Calculated properties

Q: What does HSE give for a pair made of iron replacing gallium and calcium replacing gallium in alpha-GaN (charge +1, spin 5/2, about Cs symmetry, nucleus: Fe with 4 N at 1.83 to 1.94 Å, part of the defect and with the most spin) (remark: transition-metal guests' couplings missed their lab check; the ground state is unsure; the orbital term is left out, and may be large)?
A: The smallest-magnitude eigenvalue of the iron-57 hyperfine A-tensor is -9.04 MHz, the intermediate-magnitude eigenvalue of the iron-57 hyperfine A-tensor is -10.6 MHz, the principal ⁵⁷Fe hyperfine coupling constant of largest magnitude is -13.4 MHz and the core-polarization contribution to the ⁵⁷Fe isotropic hyperfine coupling constant is -24.1 MHz.

Task: estimate the r2SCAN+rVV10 result for an O atom (in a molecule with no bond to the surface; bonded to C; one of 2 alike) of intact adsorbed CoCp(CO)2 on hydroxylated α-Al₂O₃ (0001) facet with bridge-bonded OH at a surface concentration of 15.3/nm² (at a coverage of 0.73/nm²).
Answer: d(O–C) 1.15 angstrom and height above the topmost non-hydrogen atom of the adsorbate-free surface 2.8 angstrom

Q: What does DD-PBE0 on HSE06 geometries give for a pair made of an oxygen-site vacancy and gallium replacing titanium in rutile TiO₂ (charge +2, spin 1/2, about C1 symmetry, nucleus: Ti with 6 O at 1.87 to 2.14 Å, 2.14 Å from the atom with the most spin)?
A: The ⁴⁷Ti isotropic hyperfine coupling constant is 2.61 MHz, the ⁴⁷Ti anisotropic hyperfine coupling b (A∥ = a + 2b) is -0.17 MHz, the ⁴⁷Ti quadrupolar coupling constant is -21.2 MHz and the Voronoi atomic spin population ρ is -0.021 electrons.

Q: What does r²SCAN give for an O atom (bonded to 2 Ga and 1 Zn; 3.14 Å from the defect) at an O vacancy holding one H (charge -1; as H on metal; the missing O was bonded to 3 Ga; nearest metals Ga at 1.5 Å, Ga at 1.7 Å, Ga at 2.1 Å, Zn at 3.6 Å and Ga at 3.6 Å) in amorphous Ga-Zn-O with Ga:Zn = 2:1 (remark: not checked against measurements; a learned potential made the glass; metals trap two of the electrons; without the cell's charged background, about 0.2 eV higher per unit of positive charge; with the core hole its sign may differ)?
A: The initial-state chemical shift of the O 1s binding energy from its mean in the defect-free film is -0.22 eV and the initial-state O 1s core-level binding energy shift relative to the same atom in the defect-free structure is -0.34 eV.

Task: estimate the HSE06-D3(BJ)//r2SCAN+rVV10 result for the reaction Cu* + Cl* → Cu vacancy + CuCl(g) at a top Cu atom (originally bonded to 3 Cl) on CuCl(110) (1.60 nm² cell) (remark: not checked against measurements; the whole slab distorted, so it may not be the real surface).
Answer: ΔE_des of the etch product 2.96 eV

Q: What does r²SCAN give for the recoil ejection of SiCl from the surface of Si0.5Ge0.5(100)-(2×1), with one H on each dimer atom, then modified (added HCl: 0.8 per nm²) (kick along the outward normal to the group SiCl as a whole, which has 1 Si-Si and 2 Si-Ge bonds to the surface and whose Si lies 1.93 Å below the highest atom, 1.22 nm² cell at 0 K)?
A: The length of its Si-Si bond to the surface (before the kick) is 2.35 Å, the mean length of its Si-Ge bonds to the surface before the kick is 2.43 angstrom, the intra-group Si-Cl bond length in the unkicked structure is 2.08 angstrom and the Σq_Bader of the group before the kick is 0.04 e.

Task: estimate the ωB97M-V//ωB97X-D3(BJ) result for the gas-phase dissociation V(OH)(OEt)3 → V(OEt)3 + OH (remark: not checked against measurements).
Answer: 0 K bond dissociation energy 3.86 eV

Task: estimate the HSE result for S on P's site next to a vacancy of P in zinc-blende InP (space group F-43m) (charge +1, spin 1/2, about C1 symmetry, nucleus: P with 4 In at 2.54 to 2.58 Å, 6.43 Å from the atom with the most spin) (remark: this charge is never the stable one; the isotropic part lacks core polarization).
Answer: eigenvalue of A(³¹P) closest to zero 112 MHz, intermediate-magnitude principal value of the ³¹P hyperfine tensor 114 MHz and largest-magnitude principal value of the ³¹P hyperfine tensor 161 MHz

Q: What does RPBE on r2SCAN geometries give for Ni impurity in orthorhombic IrSi (space group Pnma) (chemical-potential range limited by precipitation of the pure elements or by vacancies forming spontaneously, without other compounds as competing phases) (remark: the same calculation in r2SCAN missed its lab check; this route is in doubt)?
A: The equilibrium E_a for Ir-vacancy-assisted diffusion from the ground-state site, Ir-rich is 4.36 eV, the equilibrium activation energy Q for diffusion via Si vacancies in the Ir-rich limit, measured from its lowest-energy site is 3.36 eV, the equilibrium activation energy Q for diffusion via Ir vacancies in the Si-rich limit, measured from its lowest-energy site is 3.04 eV and the equilibrium E_a for Si-vacancy-assisted diffusion from the ground-state site, Si-rich is 7.34 eV.

Task: estimate the r2SCAN ΔSCF on r2SCAN+rVV10 geometries result for a C atom (bonded to 3 H and C; C-C 1.49 Å) of intact adsorbed acetylacetone (enol) on HfO₂(1̄11) (monoclinic, hydroxylated, 2.3 terminal OH + 2.3 bridging OH + 2.3 H₂O per nm²) (at a coverage of 0.76/nm²) (remark: not checked against measurements; at best metastable, as a reacted form is lower).
Answer: C 1s chemical shift ΔE_b against C with 3 H and one C as neighbours (the heavy one at 1.50 Å) in acetylacetone vapour -0.50 eV, initial-state part of the C 1s shift (relative to C bonded to 3 H and C in gaseous Hacac, 1.50 Å from its heavy neighbour) 0.67 eV and final-state (screening) part of the C 1s shift (relative to C bonded to 3 H and C in gaseous Hacac, 1.50 Å from its heavy neighbour) -1.17 eV

Q: What does RPBE give for an O-vacancy defect close to the Al₂O₃-on-InP(001) interface (InP termination: In) (0.1 Å into the amorphous Al2O3 from interface 1, the upper cation-terminated (001) face of InP against Al2O3, total charge 0, reaction: the O vacancy + H2 → 2 H on its cations) (remark: one path at one site in one model; not checked against measurements)?
A: The energy barrier from the initial state to the transition state is 0.95 eV.

Q: What does HSE06 on r2SCAN+rVV10 geometries give for ZB Al₀.₆₇Sc₀.₃₃N:Si,C (4.17% of cations replaced by Si, 4.17% of anions by C) (stress-free, Al₃₀Sc₁₆Si₂C₂N₄₆ SQS supercell, one configuration) (remark: this method missed its lab check)?
A: The theoretical band gap (counting any defect levels) is 3.23 eV.

Task: estimate the GGA-PBEsol result for polar orthorhombic (Pca21) ZrO₂ with In on 6.25% of the cation sites and compensating vacancies on 1.56% of the O sites (film constrained in plane to the (111) net of the polar phase, biaxially strained by +2%, own lowest-energy orientation, alloy modeled by one Zr₃₀In₂O₆₃ SQS) (remark: not checked against measurements).
Answer: min(a_pc, b_pc, c_pc) 5.100 angstrom, second-longest pseudocubic lattice parameter 5.111 angstrom and long-axis lattice parameter of the pseudocubic cell 5.309 angstrom

Task: estimate the B3LYP-D4/C-PCM with no outer waters result for aqueous [Ti(C7H4O3)(OH)4]²⁻ (octahedral, singlet, ligand bound by 1 carboxyl O and 1 phenolic O; ligand, in any protonation state: salicylate).
Answer: highest harmonic vibrational frequency 3815 cm^-1

Q: What does RPBE//rev-vdW-DF2 give for the reaction CH3CHCH3* → CH3CCH3* + H* on Al/Cu-terminated θ-CuAl2(101)?
A: The reaction barrier measured from the adsorbed reactant is 1.42 eV.

Q: What does CCSD(T)//ωB97X-D3(BJ) give for the gas-phase dissociative ionization e⁻ + HfCl2(OMe)2 → HfCl(OMe)2⁺ + Cl + 2 e⁻ (remark: not checked against measurements)?
A: The 0 K thermochemical limit for the reaction is 11.85 eV.